Task: estimate the PET-OMat-S (machine-learned potential) result for tetragonal Ge₅MoRh₄ in P4/mmm, No. 123.
Answer: C11 181.5 GPa, C12 188.4 GPa, C13 121.9 GPa, C33 275.7 GPa and C44 16.00 GPa

Task: estimate the DFT (r2SCAN) result for BaZrSe3 in I4/mcm.
Answer: C11 95.01 GPa, C12 38.70 GPa, C13 45.36 GPa and C33 127.4 GPa

Q: What does DFT (r2SCAN) give for tetragonal YGa₃ in I4/mmm, No. 139 (remark: doubtful: the cell is unstable against strain in DFT)?
A: The C11 is 125.5 GPa, the C12 is 41.18 GPa, the C13 is 57.25 GPa, the C33 is 133.1 GPa and the C44 is 57.11 GPa.

Task: estimate the EAM (force field) result for hexagonal TaCu₃ in P-6m2, No. 187.
Answer: C11 128.3 GPa, C12 142.0 GPa, C13 63.62 GPa, C33 219.5 GPa and C44 24.25 GPa

Task: estimate the DFT (PBEsol) result for Ca2ZrTiN4 in P4mm.
Answer: C11 150.4 GPa, C12 153.8 GPa, C13 89.77 GPa, C33 202.5 GPa and C44 53.06 GPa

Task: estimate the DFT (r2SCAN) result for rhombohedral Sr₂LaTaO₆ in R-3, No. 148 (on the lattice of Ca2LaTaO6).
Answer: C11 253.9 GPa, C12 189.6 GPa, C13 111.6 GPa, C33 206.1 GPa and C44 -49.92 GPa

Q: What does SevenNet-l3i5 (machine-learned potential) give for Mn2CuSi in F-43m?
A: The C11 is 208.8 GPa, the C12 is 224.2 GPa and the C44 is 52.53 GPa.

Q: What does EAM (force field) give for cubic TiCoCuAl in F-43m, No. 216?
A: The C11 is 93.64 GPa, the C12 is 104.9 GPa and the C44 is 62.58 GPa.

Q: What does HSE03 give for body-centered cubic platinum (remark: doubtful: the cell is unstable against strain in DFT)?
A: The C11 is 213.9 GPa, the C12 is 293.1 GPa and the C44 is 137.3 GPa.

Task: estimate the MACE-MPA-0 (machine-learned potential) result for hexagonal palladium sulfide (PdS) in P6₃/mmc, No. 194 (remark: doubtful: the cell is unstable against strain in DFT).
Answer: C11 72.84 GPa, C12 124.5 GPa, C13 103.2 GPa, C33 170.9 GPa and C44 -1.46 GPa

Task: estimate the DFT (r2SCAN) result for trigonal ThCu₂P₂ in P-3m1, No. 164 (remark: doubtful: the result may have an error that comes from the set-up or the analysis).
Answer: C11 192.4 GPa, C12 42.26 GPa and C13 62.37 GPa

Task: estimate the SevenNet-l3i5 (machine-learned potential) result for trigonal Ac₂SeTeCl₂ in P-3m1, No. 164.
Answer: C11 69.96 GPa, C12 80.33 GPa, C13 27.57 GPa, C33 43.69 GPa and C44 17.00 GPa

Q: What does SevenNet-0 (machine-learned potential) give for rhombohedral PdPt₂Sb₂ in R-3m, No. 166?
A: The C11 is 131.3 GPa, the C12 is 135.0 GPa, the C13 is 114.4 GPa, the C33 is 195.8 GPa and the C44 is 33.33 GPa.

Q: What does PET-MAD-S 1.6 (machine-learned potential) give for trigonal Hf₂C in P-3m1, No. 164?
A: The C11 is 248.2 GPa, the C12 is 49.18 GPa, the C13 is 30.53 GPa, the C33 is 268.5 GPa and the C44 is -54.66 GPa.

Q: What does rigid-ion Morse (force field) give for trigonal ordered Mg₂Sn₀.₅Si₀.₅O₄ in P3m1, No. 156?
A: The C11 is 107.8 GPa, the C12 is 92.33 GPa, the C13 is 61.77 GPa, the C33 is 263.3 GPa and the C44 is 20.88 GPa.

Q: What does CHGNet 0.3.0 (machine-learned potential) give for fcc niobium (remark: doubtful: the cell is unstable against strain in DFT)?
A: The C11 is 135.6 GPa, the C12 is 149.1 GPa and the C44 is 27.88 GPa.